Formula & Symmetry & Functional & Anisotropic Eliashberg T$_c$ (r2SCAN) [K] & expt. \\
\hline
hafnium tin carbide MAX phase & - & anisotropic Eliashberg theory in r2SCAN & 0.7 & - \\
Pr$_3$Pt$_8$Ga$_3$ & C2/m, no. 12 & anisotropic Eliashberg theory in r2SCAN & 0.0 & - \\
Ho$_7$S$_8$ & Fm$\bar{3}$m, no. 225 & anisotropic Eliashberg theory in r2SCAN & 0.4 & - \\
TiCu$_3$Zn & Cmcm, no. 63 & anisotropic Eliashberg theory in r2SCAN & 0.0 & - \\
HfTi5N5 & C2/m & anisotropic Eliashberg theory in r2SCAN & 3.5 & - \\
Hf4TiC5 & R-3m & anisotropic Eliashberg theory in r2SCAN & 0.0 & - \\
CaZn$_5$ & P6/mmm, no. 191 & anisotropic Eliashberg theory in r2SCAN & 0.5 & - \\
Ni3Sn7 & Im-3m & anisotropic Eliashberg theory in r2SCAN & 3.9 & - \\
DyRuB2 & Pnma & anisotropic Eliashberg theory in r2SCAN & 21.7 & - \\
La$_3$Ni$_2$B$_2$N$_3$ & I4/mmm, no. 139 & anisotropic Eliashberg theory in r2SCAN & 1.8 & superconducting temperature = 12 K \\
Zr$_5$N$_4$ & I4/m, no. 87 & anisotropic Eliashberg theory in r2SCAN & 13.2 & - \\
AcGe3 & P63/mmc & anisotropic Eliashberg theory in r2SCAN & 4.5 & - \\
VB$_3$ & C2/m, no. 12 & anisotropic Eliashberg theory in r2SCAN & 0.0 & - \\
CaRhAs$_2$ & Pnma, no. 62 & anisotropic Eliashberg theory in r2SCAN & 0.5 & - \\
Tm$_2$Ni$_2$In & P4/mbm, no. 127 & anisotropic Eliashberg theory in r2SCAN & 0.0 & - \\
Ho$_3$Rh$_3$Ga$_8$ & Immm, no. 71 & anisotropic Eliashberg theory in r2SCAN & 2.7 & - \\